Computed values

formula, case, theory, remark, result
amorphous In-Ga-Zn oxide (In:Ga:Zn = 3:2:1), "O atom (bonded to 2 In, 1 Ga and 1 Zn; to 1 In, 1 Ga and 1 Zn without the defect; 3.84 Å from the defect) at an O vacancy (charge 0; the missing O was bonded to 1 In, 1 Ga and 1 Zn; nearest metals In at 1.8 Å, Ga at 2.5 Å, Zn at 2.6 Å, Zn at 2.7 Å and In at 3.3 Å)", LAK on r²SCAN geometries, such values missed their lab check; a learned potential made the glass; it may ionize in a larger cell, nuclear quadrupole coupling constant C_Q of ¹⁷O -3.98 MHz
gaseous MoO2H(iPr-amd), "name: (N,N'-diisopropylacetamidinato)hydridodioxomolybdenum", G0W0@ωB97X-D3(BJ)//ωB97X-D3(BJ), not checked against measurements, "binding energy of occupied level 7, counted from the highest, with levels of like energy grouped 12.1 eV; binding energy of occupied level 8, counted from the highest, with levels of like energy grouped 12.2 eV; binding energy of occupied level 9, counted from the highest, with levels of like energy grouped 12.8 eV; binding energy of occupied level 10, counted from the highest, with levels of like energy grouped 12.8 eV; binding energy of occupied level 11, counted from the highest, with levels of like energy grouped 12.9 eV; binding energy of occupied level 12, counted from the highest, with levels of like energy grouped 13.0 eV"